Simulation summary

PBEsol run on NiCuCl6 (space group R-3) finished: density of states within about 0.2 eV of the Fermi level = 1.037 states/eV per atom
PBEsol run on SmFe2C2 (space group I4/mmm), +3% biaxial strain in the (100) plane finished: density of states within about 0.2 eV of the Fermi level = 2.013 states/eV per atom, spin polarisation near the Fermi level = 71.51 %, largest spin moment on one atom = 5.557 μB, energy relative to the unstrained cell = 18.78 meV/atom, mean in-plane stress, positive in tension = 8.094 GPa
vdW-DF-C09 run on Pb2TiTaO6 (space group P4/mmm) finished: density of states within about 0.2 eV of the Fermi level = 0.315 states/eV per atom, spin polarisation near the Fermi level = 20.80 %, largest spin moment on one atom = 0.406 μB
PBEsol+SOC run on C15 uranium dialuminide, +3% axial strain along [001] at fixed cross-section finished: density of states within about 0.2 eV of the Fermi level = 1.866 states/eV per atom, largest spin moment on one atom = 1.869 μB, largest orbital moment on one atom, in size = 1.732 μB
WC run on Cu2TiN2 (space group P-3m1) finished: density of states within about 0.2 eV of the Fermi level = 0.186 states/eV per atom
r²SCAN+rVV10 run on MoReS4 (space group P-6m2) finished: density of states within about 0.2 eV of the Fermi level = 0.426 states/eV per atom, spin polarisation near the Fermi level = 59.24 %, largest spin moment on one atom = 0.753 μB
PBEsol run on Cr2TaZrC4 (space group P2/m) (remark: not the ground state) finished: density of states within about 0.2 eV of the Fermi level = 0.682 states/eV per atom, spin polarisation near the Fermi level = 47.06 %, shear modulus (Hill average) = 164.4 GPa, Young's modulus (Hill average) = 407.9 GPa, largest spin moment on one atom = 1.537 μB, Poisson's ratio (Hill average) = 0.240
PBEsol run on Ag3Sn (space group P63/mmc), (10-10)-plane biaxial strain: +1.6%, cell clamped out of plane (remark: doubtful) finished: density of states within about 0.2 eV of the Fermi level = 0.277 states/eV per atom